When AgAu₂InSb₂ (space group P4̄m2, #115) is calculated with SevenNet-0 (machine-learned potential) (remark: doubtful: it relaxed to a cell whose proportions differ from the given one's by over 8%), the formation energy from the elements is -0.09 eV atom⁻¹. We ran SCAN on Rb2K2SnBi2 (space group R-3m) (remark: doubtful: it includes the strain energy of another functional's geometry) and found that its formation energy from the elements is -0.26 eV atom⁻¹. We ran r²SCAN on MnGe₄Te₅ (space group I4, #79) (remark: not the ground state) and found that its formation energy from the elements is -0.11 eV atom⁻¹. We ran DFT-LDA on Hf₂Sn₃S₄Se₆ (space group P3m1, #156) (remark: doubtful: it includes the strain energy of another functional's geometry) and found that its formation energy from the elements is -0.87 eV atom⁻¹. We ran BEEF-vdW on PbCuAsS₄ (space group I4̄, #82) (I-4 order with 33% unlike pairs) (remark: doubtful: it includes the strain energy of another functional's geometry) and found that its formation energy from the elements is -0.14 eV atom⁻¹. When Pt₆In₈Si (space group R3̄, #148) is calculated with HSE, the formation energy from the elements is -0.64 eV atom⁻¹. When Pb2SnZrO6 (space group P4/mmm) is calculated with GGA-PBEsol, the formation energy from the elements is -2.00 eV atom⁻¹. When ZrCr₂B₄ (space group Immm, #71) is calculated with RPA@r²SCAN, the formation energy from the elements is -0.59 eV atom⁻¹. We ran r²SCAN on Ca2C (space group Fm-3m) and found that its formation energy from the elements is 0.19 eV atom⁻¹. We ran PET-MAD-S 1.6 (machine-learned potential) on Cu₉NTe₃ (space group Pm3̄m, #221) and found that its formation energy from the elements is 0.29 eV atom⁻¹. When ordered Sr₆AgIn₀.₅Ga₀.₅ (space group Cmmm, #65) is calculated with GGA-PBEsol, the formation energy from the elements is -0.16 eV atom⁻¹. We ran r²SCAN on BaLi₄P₂ (space group R3̄m, #166) and found that its formation energy from the elements is -0.96 eV atom⁻¹. We ran r²SCAN on Be2Zn3Se3Te2 (space group Cm) and found that its formation energy from the elements is -0.70 eV atom⁻¹. We ran r²SCAN+rVV10 on GeSbF5 (space group P1) (remark: doubtful: it includes the strain energy of another functional's geometry) and found that its formation energy from the elements is -2.37 eV atom⁻¹. We ran SCAN on ScLuO3 (space group R-3c) and found that its formation energy from the elements is -3.64 eV atom⁻¹. When Co₃CuSe₄S₄ (space group C2/m, #12) is calculated with r²SCAN+rVV10, the formation energy from the elements is -0.33 eV atom⁻¹.